1. Cu₂InAlSe₄ in P3̄m1, (112̄0) facet, t_film = 7.9 Å: DFT-PBE CBM depth below vacuum 4.05 eV
2. Sn2SSe in Pmn21, (100) surface, 8.2 Å film: SCAN CBM depth below vacuum 4.12 eV
3. ThGeO₄ in I4₁/a, (001) facet, t_film = 5.7 Å: DFT-PBEsol CBM depth below vacuum 2.94 eV
4. AlH₃ in Pnnm, (010) facet, t_film = 7.4 Å: DFT-PBE CBM depth below vacuum 4.01 eV
5. InGaAsSb in R3m, (112̄0) facet, t_film = 4.4 Å: PW91 CBM depth below vacuum 3.82 eV
6. ZnP₂, (001)-oriented film, ~14 Å thick, outermost P replaced by Sb: AM05 CBM depth below vacuum 2.78 eV
7. B₂PSb in P3m1, (112̄0) facet, t_film = 3.5 Å: DFT-PBEsol CBM depth below vacuum 4.43 eV
8. Hf₃TiS₈ in P3̄m1, freestanding sheet, 3-layer stack: DFT (r2SCAN) CBM depth below vacuum 5.61 eV
9. Bi2Se3 in Pnma, (100) surface, 5.8 Å film: DFT-PBEsol CBM depth below vacuum 4.52 eV
10. costibite (CoSbS), (100) facet, t_film = 3.6 Å: DFT-PBEsol CBM depth below vacuum 4.60 eV
11. wurtzite InN in P63mc, (10-10) surface, 6.2 Å film: rev-vdW-DF2 CBM depth below vacuum 4.86 eV; vs measured: InN (P63mc): electron affinity 5.8 eV (approximate value)
12. HgTe, (110) film, about 12 Å thick: DFT-PBEsol CBM depth below vacuum 4.45 eV
13. 1T-PtSSe, freestanding sheet, 1 monolayer: DFT-PBE (remark: doubtful) CBM depth below vacuum 4.81 eV
14. KO₄Cl, (001)-oriented film, ≈7-Å-thick layer: DFT (LDA) CBM depth below vacuum 2.08 eV
15. Zn₂PI, freestanding sheet: DFT-PBEsol (remark: doubtful) CBM depth below vacuum 2.76 eV
16. Sc₂Ge₂S₅ in P3̄m1, freestanding sheet, 1 monolayer: rev-vdW-DF2 CBM depth below vacuum 5.18 eV
17. GeSi₂N₄ in P2₁/m, (001) facet, t_film = 13.6 Å: PBEsol+D3 CBM depth below vacuum 4.06 eV
18. tetragonal ZrO₂, (100) facet, t_film = 5.4 Å: HSEsol CBM depth below vacuum 1.68 eV; vs measured: ZrO2 (phase not stated): electron affinity 2.5 eV
19. Ga₄P₂AsSb in Cm, (010) facet, t_film = 10.0 Å: DFT (LDA) CBM depth below vacuum 4.41 eV
20. Zn₂SeTe in P3m1, (112̄0) facet, t_film = 6.2 Å: PBE+D3 CBM depth below vacuum 3.43 eV
21. PtS in P4₂/mmc, (101) facet, t_film = 12.1 Å: HSE06@PBE CBM depth below vacuum 4.79 eV
22. SnGe₂SeTe₂ in P3m1, (112̄0) facet, t_film = 4.1 Å: hybrid DFT (HSE06) CBM depth below vacuum 3.77 eV
23. Y2O3, (100) film, about 11 Å thick, with Se for the outermost O: HSE06@PBE CBM depth below vacuum 2.90 eV
24. RbF in Fm3̄m, (001) facet, t_film = 10.9 Å: DFT (LDA) CBM depth below vacuum 0.92 eV